Boltzmann equation in PET-MAD, on a structure that the potential relaxed and DFT didn't predicts that Mo₂BiLu₃O₁₂ (space group P2₁/c, no. 14) (temperature: 300) has a κ_C/(κ_P + κ_C) at 300 K (phonon BTE, ML potential) of 48.51 %, a 4-phonon scattering normalised by total scattering for heat-transporting modes at 300 K (phonon Boltzmann equation, MLFF) of 9.6 %, a Λ_50 at 300 K (phonon BTE, MLIP) of 8.2 nm, a phonon thermal conductivity along a at 300 K from the BTE with MLIP force constants of 1.26 W/m-K, a b-axis lattice thermal conductivity at 300 K (machine-learned interatomic potential, phonon BTE) of 1.07 W/m-K and a lattice thermal conductivity along [001] at 300 K obtained by solving the BTE with MLIP force constants of 1.41 W/m-K. Boltzmann equation in PET-MAD, on a structure that the potential relaxed and DFT didn't gives Al₂HgGeAs₄ (space group I-4, no. 82) (temperature: 300, grain: 50) a κ_C/(κ_P + κ_C) at 300 K (phonon BTE, ML potential) of 0.87 %, a 4-phonon scattering normalised by total scattering for heat-transporting modes at 300 K (phonon Boltzmann equation, MLFF) of 15.1 %, a Λ_50 at 300 K (phonon BTE, MLIP) of 154.6 nm, a phonon thermal conductivity along a at 300 K from the BTE with MLIP force constants of 8.03 W/m-K, a b-axis lattice thermal conductivity at 300 K (machine-learned interatomic potential, phonon BTE) of 8.03 W/m-K and a lattice thermal conductivity along [001] at 300 K obtained by solving the BTE with MLIP force constants of 6.57 W/m-K. Boltzmann equation in PET-OMat, on a structure that the potential relaxed and DFT didn't predicts that WFeMg₂O₆ (space group R3, no. 146) (temperature: 300) has a κ_C/(κ_P + κ_C) at 300 K (phonon BTE, ML potential) of 7.40 %, a 4-phonon scattering normalised by total scattering for heat-transporting modes at 300 K (phonon Boltzmann equation, MLFF) of 5.2 %, a Λ_50 at 300 K (phonon BTE, MLIP) of 32.5 nm, a phonon thermal conductivity along a at 300 K from the BTE with MLIP force constants of 4.46 W/m-K, a b-axis lattice thermal conductivity at 300 K (machine-learned interatomic potential, phonon BTE) of 4.46 W/m-K and a lattice thermal conductivity along [001] at 300 K obtained by solving the BTE with MLIP force constants of 4.68 W/m-K. Boltzmann equation in PET-MAD, on a structure that the potential relaxed and DFT didn't predicts that Zn₄PTe₂I (space group I-42m, no. 121) (temperature: 300) has a κ_C/(κ_P + κ_C) at 300 K (phonon BTE, ML potential) of 3.35 %, a 4-phonon scattering normalised by total scattering for heat-transporting modes at 300 K (phonon Boltzmann equation, MLFF) of 13.5 %, a Λ_50 at 300 K (phonon BTE, MLIP) of 58.3 nm, a phonon thermal conductivity along a at 300 K from the BTE with MLIP force constants of 2.84 W/m-K, a b-axis lattice thermal conductivity at 300 K (machine-learned interatomic potential, phonon BTE) of 2.84 W/m-K and a lattice thermal conductivity along [001] at 300 K obtained by solving the BTE with MLIP force constants of 3.22 W/m-K. Boltzmann equation in PET-MAD, on a structure that the potential relaxed and DFT didn't gives beta-lead tellurite (temperature: 300) a κ_C/(κ_P + κ_C) at 300 K (phonon BTE, ML potential) of 46.63 %, a 4-phonon scattering normalised by total scattering for heat-transporting modes at 300 K (phonon Boltzmann equation, MLFF) of 18.8 %, a Λ_50 at 300 K (phonon BTE, MLIP) of 4.1 nm, a phonon thermal conductivity along a at 300 K from the BTE with MLIP force constants of 0.65 W/m-K, a b-axis lattice thermal conductivity at 300 K (machine-learned interatomic potential, phonon BTE) of 0.65 W/m-K and a lattice thermal conductivity along [001] at 300 K obtained by solving the BTE with MLIP force constants of 0.66 W/m-K. Boltzmann equation in PET-MAD, on a structure that the potential relaxed and DFT didn't gives SnIn₁₀Pb₂Tl₂Te₁₉ (space group C2, no. 5) (temperature: 300) a κ_C/(κ_P + κ_C) at 300 K (phonon BTE, ML potential) of 31.32 %, a 4-phonon scattering normalised by total scattering for heat-transporting modes at 300 K (phonon Boltzmann equation, MLFF) of 11.4 %, a Λ_50 at 300 K (phonon BTE, MLIP) of 29.6 nm, a phonon thermal conductivity along a at 300 K from the BTE with MLIP force constants of 0.27 W/m-K, a b-axis lattice thermal conductivity at 300 K (machine-learned interatomic potential, phonon BTE) of 0.22 W/m-K and a lattice thermal conductivity along [001] at 300 K obtained by solving the BTE with MLIP force constants of 0.24 W/m-K. Boltzmann equation in PET-MAD, on a structure that the potential relaxed and DFT didn't gives LaSiAsO₆ (space group P312, no. 149) (temperature: 300) a κ_C/(κ_P + κ_C) at 300 K (phonon BTE, ML potential) of 2.80 %, a 4-phonon scattering normalised by total scattering for heat-transporting modes at 300 K (phonon Boltzmann equation, MLFF) of 3.0 %, a Λ_50 at 300 K (phonon BTE, MLIP) of 21.7 nm, a phonon thermal conductivity along a at 300 K from the BTE with MLIP force constants of 11.97 W/m-K, a b-axis lattice thermal conductivity at 300 K (machine-learned interatomic potential, phonon BTE) of 11.97 W/m-K and a lattice thermal conductivity along [001] at 300 K obtained by solving the BTE with MLIP force constants of 8.19 W/m-K. Boltzmann equation in PET-OMat, on a structure that the potential relaxed and DFT didn't gives Cr₄CoCdO₈ (space group F-43m, no. 216) (temperature: 300) a κ_C/(κ_P + κ_C) at 300 K (phonon BTE, ML potential) of 3.00 %, a 4-phonon scattering normalised by total scattering for heat-transporting modes at 300 K (phonon Boltzmann equation, MLFF) of 3.0 %, a Λ_50 at 300 K (phonon BTE, MLIP) of 71.5 nm, a phonon thermal conductivity along a at 300 K from the BTE with MLIP force constants of 16.24 W/m-K, a b-axis lattice thermal conductivity at 300 K (machine-learned interatomic potential, phonon BTE) of 16.24 W/m-K and a lattice thermal conductivity along [001] at 300 K obtained by solving the BTE with MLIP force constants of 16.24 W/m-K. Boltzmann equation in PET-MAD, on a structure that the potential relaxed and DFT didn't gives MgSb₂O₆ (magnesium antimonate) (space group P4₂/mnm, no. 136) (temperature: 300) a κ_C/(κ_P + κ_C) at 300 K (phonon BTE, ML potential) of 1.02 %, a 4-phonon scattering normalised by total scattering for heat-transporting modes at 300 K (phonon Boltzmann equation, MLFF) of 2.7 %, a Λ_50 at 300 K (phonon BTE, MLIP) of 95.2 nm, a phonon thermal conductivity along a at 300 K from the BTE with MLIP force constants of 26.16 W/m-K, a b-axis lattice thermal conductivity at 300 K (machine-learned interatomic potential, phonon BTE) of 26.16 W/m-K and a lattice thermal conductivity along [001] at 300 K obtained by solving the BTE with MLIP force constants of 30.04 W/m-K. Boltzmann equation in PET-MAD, on a structure that the potential relaxed and DFT didn't predicts that BaLa2ZnO5 (space group I4/mcm) (temperature: 300) has a κ_C/(κ_P + κ_C) at 300 K (phonon BTE, ML potential) of 20.36 %, a 4-phonon scattering normalised by total scattering for heat-transporting modes at 300 K (phonon Boltzmann equation, MLFF) of 8.1 %, a Λ_50 at 300 K (phonon BTE, MLIP) of 8.9 nm, a phonon thermal conductivity along a at 300 K from the BTE with MLIP force constants of 2.38 W/m-K, a b-axis lattice thermal conductivity at 300 K (machine-learned interatomic potential, phonon BTE) of 2.38 W/m-K and a lattice thermal conductivity along [001] at 300 K obtained by solving the BTE with MLIP force constants of 2.69 W/m-K. Boltzmann equation in PET-MAD, on a structure that the potential relaxed and DFT didn't predicts that AlCdHgCsTe₄ (space group P3₁, no. 144) (temperature: 300) has a κ_C/(κ_P + κ_C) at 300 K (phonon BTE, ML potential) of 40.00 %, a 4-phonon scattering normalised by total scattering for heat-transporting modes at 300 K (phonon Boltzmann equation, MLFF) of 15.0 %, a Λ_50 at 300 K (phonon BTE, MLIP) of 24.6 nm, a phonon thermal conductivity along a at 300 K from the BTE with MLIP force constants of 0.32 W/m-K, a b-axis lattice thermal conductivity at 300 K (machine-learned interatomic potential, phonon BTE) of 0.32 W/m-K and a lattice thermal conductivity along [001] at 300 K obtained by solving the BTE with MLIP force constants of 0.33 W/m-K. Boltzmann equation in PET-MAD, on a structure that the potential relaxed and DFT didn't gives PdRaO₃ (space group P6₃cm, no. 185) (temperature: 300) a κ_C/(κ_P + κ_C) at 300 K (phonon BTE, ML potential) of 4.22 %, a 4-phonon scattering normalised by total scattering for heat-transporting modes at 300 K (phonon Boltzmann equation, MLFF) of 7.8 %, a Λ_50 at 300 K (phonon BTE, MLIP) of 20.8 nm, a phonon thermal conductivity along a at 300 K from the BTE with MLIP force constants of 1.89 W/m-K, a b-axis lattice thermal conductivity at 300 K (machine-learned interatomic potential, phonon BTE) of 1.89 W/m-K and a lattice thermal conductivity along [001] at 300 K obtained by solving the BTE with MLIP force constants of 19.09 W/m-K. Boltzmann equation in PET-MAD, on a structure that the potential relaxed and DFT didn't gives W₃PbSrBaSi₃N₁₂ (space group P6₃, no. 173) (temperature: 300) a κ_C/(κ_P + κ_C) at 300 K (phonon BTE, ML potential) of 17.76 %, a 4-phonon scattering normalised by total scattering for heat-transporting modes at 300 K (phonon Boltzmann equation, MLFF) of 4.1 %, a Λ_50 at 300 K (phonon BTE, MLIP) of 38.2 nm, a phonon thermal conductivity along a at 300 K from the BTE with MLIP force constants of 2.15 W/m-K, a b-axis lattice thermal conductivity at 300 K (machine-learned interatomic potential, phonon BTE) of 2.15 W/m-K and a lattice thermal conductivity along [001] at 300 K obtained by solving the BTE with MLIP force constants of 2.32 W/m-K. Boltzmann equation in PET-MAD, on a structure that the potential relaxed and DFT didn't predicts that Al₃MgSiP₅ (space group P1, no. 1) (temperature: 300) has a κ_C/(κ_P + κ_C) at 300 K (phonon BTE, ML potential) of 0.32 %, a 4-phonon scattering normalised by total scattering for heat-transporting modes at 300 K (phonon Boltzmann equation, MLFF) of 5.6 %, a Λ_50 at 300 K (phonon BTE, MLIP) of 227.5 nm, a phonon thermal conductivity along a at 300 K from the BTE with MLIP force constants of 41.65 W/m-K, a b-axis lattice thermal conductivity at 300 K (machine-learned interatomic potential, phonon BTE) of 44.46 W/m-K and a lattice thermal conductivity along [001] at 300 K obtained by solving the BTE with MLIP force constants of 42.40 W/m-K. Boltzmann equation in PET-MAD, on a structure that the potential relaxed and DFT didn't gives HfGe2O6 (space group P42/mnm) (temperature: 300, grain: 20) a κ_C/(κ_P + κ_C) at 300 K (phonon BTE, ML potential) of 4.06 %, a 4-phonon scattering normalised by total scattering for heat-transporting modes at 300 K (phonon Boltzmann equation, MLFF) of 3.0 %, a Λ_50 at 300 K (phonon BTE, MLIP) of 41.2 nm, a phonon thermal conductivity along a at 300 K from the BTE with MLIP force constants of 12.10 W/m-K, a b-axis lattice thermal conductivity at 300 K (machine-learned interatomic potential, phonon BTE) of 12.10 W/m-K and a lattice thermal conductivity along [001] at 300 K obtained by solving the BTE with MLIP force constants of 14.97 W/m-K. Boltzmann equation in PET-MAD, on a structure that the potential relaxed and DFT didn't gives TiAl₂MgO₆ (space group R3, no. 146) (temperature: 300) a κ_C/(κ_P + κ_C) at 300 K (phonon BTE, ML potential) of 4.14 %, a 4-phonon scattering normalised by total scattering for heat-transporting modes at 300 K (phonon Boltzmann equation, MLFF) of 2.9 %, a Λ_50 at 300 K (phonon BTE, MLIP) of 33.1 nm, a phonon thermal conductivity along a at 300 K from the BTE with MLIP force constants of 13.30 W/m-K, a b-axis lattice thermal conductivity at 300 K (machine-learned interatomic potential, phonon BTE) of 13.30 W/m-K and a lattice thermal conductivity along [001] at 300 K obtained by solving the BTE with MLIP force constants of 11.37 W/m-K. Boltzmann equation in PET-MAD, on a structure that the potential relaxed and DFT didn't gives ZnGeN₂ (zinc germanium nitride) (space group I-42d, no. 122) (temperature: 300) a κ_C/(κ_P + κ_C) at 300 K (phonon BTE, ML potential) of 0.56 %, a 4-phonon scattering normalised by total scattering for heat-transporting modes at 300 K (phonon Boltzmann equation, MLFF) of 3.2 %, a Λ_50 at 300 K (phonon BTE, MLIP) of 303.6 nm, a phonon thermal conductivity along a at 300 K from the BTE with MLIP force constants of 62.64 W/m-K, a b-axis lattice thermal conductivity at 300 K (machine-learned interatomic potential, phonon BTE) of 62.64 W/m-K and a lattice thermal conductivity along [001] at 300 K obtained by solving the BTE with MLIP force constants of 67.49 W/m-K. Boltzmann equation in PET-MAD, on a structure that the potential relaxed and DFT didn't predicts that Be3N2 (space group P63/mmc) (temperature: 300, grain: 20) has a κ_C/(κ_P + κ_C) at 300 K (phonon BTE, ML potential) of 5.00 %, a 4-phonon scattering normalised by total scattering for heat-transporting modes at 300 K (phonon Boltzmann equation, MLFF) of 5.0 %, a Λ_50 at 300 K (phonon BTE, MLIP) of 14.0 nm, a phonon thermal conductivity along a at 300 K from the BTE with MLIP force constants of 18.65 W/m-K, a b-axis lattice thermal conductivity at 300 K (machine-learned interatomic potential, phonon BTE) of 18.65 W/m-K and a lattice thermal conductivity along [001] at 300 K obtained by solving the BTE with MLIP force constants of 20.94 W/m-K. Boltzmann equation in PET-MAD, on a structure that the potential relaxed and DFT didn't gives HfGeO₄ (hafnium germanate) (space group I4₁/amd, no. 141) (temperature: 300) a κ_C/(κ_P + κ_C) at 300 K (phonon BTE, ML potential) of 2.00 %, a 4-phonon scattering normalised by total scattering for heat-transporting modes at 300 K (phonon Boltzmann equation, MLFF) of 4.0 %, a Λ_50 at 300 K (phonon BTE, MLIP) of 52.2 nm, a phonon thermal conductivity along a at 300 K from the BTE with MLIP force constants of 12.53 W/m-K, a b-axis lattice thermal conductivity at 300 K (machine-learned interatomic potential, phonon BTE) of 12.53 W/m-K and a lattice thermal conductivity along [001] at 300 K obtained by solving the BTE with MLIP force constants of 16.55 W/m-K. Boltzmann equation in PET-MAD, on a structure that the potential relaxed and DFT didn't gives Ir₂TaTiSiAs (space group P-4m2, no. 115) (temperature: 300) a κ_C/(κ_P + κ_C) at 300 K (phonon BTE, ML potential) of 0.20 %, a 4-phonon scattering normalised by total scattering for heat-transporting modes at 300 K (phonon Boltzmann equation, MLFF) of 3.4 %, a Λ_50 at 300 K (phonon BTE, MLIP) of 96.7 nm, a phonon thermal conductivity along a at 300 K from the BTE with MLIP force constants of 20.04 W/m-K, a b-axis lattice thermal conductivity at 300 K (machine-learned interatomic potential, phonon BTE) of 20.04 W/m-K and a lattice thermal conductivity along [001] at 300 K obtained by solving the BTE with MLIP force constants of 14.08 W/m-K. Boltzmann equation in PET-MAD, on a structure that the potential relaxed and DFT didn't gives Lu₂S₃ (lutetium(III) sulfide) (space group Immm, no. 71) (temperature: 300) a κ_C/(κ_P + κ_C) at 300 K (phonon BTE, ML potential) of 0.81 %, a 4-phonon scattering normalised by total scattering for heat-transporting modes at 300 K (phonon Boltzmann equation, MLFF) of 10.3 %, a Λ_50 at 300 K (phonon BTE, MLIP) of 51.5 nm, a phonon thermal conductivity along a at 300 K from the BTE with MLIP force constants of 11.68 W/m-K, a b-axis lattice thermal conductivity at 300 K (machine-learned interatomic potential, phonon BTE) of 5.49 W/m-K and a lattice thermal conductivity along [001] at 300 K obtained by solving the BTE with MLIP force constants of 10.49 W/m-K. Boltzmann equation in PET-MAD, on a structure that the potential relaxed and DFT didn't gives Os₂Ba₄Na₂KH₁₅ (space group P-3m1, no. 164) (temperature: 300) a κ_C/(κ_P + κ_C) at 300 K (phonon BTE, ML potential) of 7.20 %, a 4-phonon scattering normalised by total scattering for heat-transporting modes at 300 K (phonon Boltzmann equation, MLFF) of 7.5 %, a Λ_50 at 300 K (phonon BTE, MLIP) of 21.8 nm, a phonon thermal conductivity along a at 300 K from the BTE with MLIP force constants of 3.28 W/m-K, a b-axis lattice thermal conductivity at 300 K (machine-learned interatomic potential, phonon BTE) of 3.28 W/m-K and a lattice thermal conductivity along [001] at 300 K obtained by solving the BTE with MLIP force constants of 1.80 W/m-K. Boltzmann equation in PET-MAD, on a structure that the potential relaxed and DFT didn't gives Y₂O₂Te (yttrium oxytelluride) (space group I4/mmm, no. 139) (temperature: 300, grain: 20) a κ_C/(κ_P + κ_C) at 300 K (phonon BTE, ML potential) of 1.16 %, a 4-phonon scattering normalised by total scattering for heat-transporting modes at 300 K (phonon Boltzmann equation, MLFF) of 9.7 %, a Λ_50 at 300 K (phonon BTE, MLIP) of 20.1 nm, a phonon thermal conductivity along a at 300 K from the BTE with MLIP force constants of 14.03 W/m-K, a b-axis lattice thermal conductivity at 300 K (machine-learned interatomic potential, phonon BTE) of 14.03 W/m-K and a lattice thermal conductivity along [001] at 300 K obtained by solving the BTE with MLIP force constants of 5.13 W/m-K. Boltzmann equation in PET-MAD, on a structure that the potential relaxed and DFT didn't gives CuPdO2 (space group Pmmm) (temperature: 300) a κ_C/(κ_P + κ_C) at 300 K (phonon BTE, ML potential) of 0.30 %, a 4-phonon scattering normalised by total scattering for heat-transporting modes at 300 K (phonon Boltzmann equation, MLFF) of 8.5 %, a Λ_50 at 300 K (phonon BTE, MLIP) of 71.7 nm, a phonon thermal conductivity along a at 300 K from the BTE with MLIP force constants of 32.07 W/m-K, a b-axis lattice thermal conductivity at 300 K (machine-learned interatomic potential, phonon BTE) of 59.11 W/m-K and a lattice thermal conductivity along [001] at 300 K obtained by solving the BTE with MLIP force constants of 34.86 W/m-K.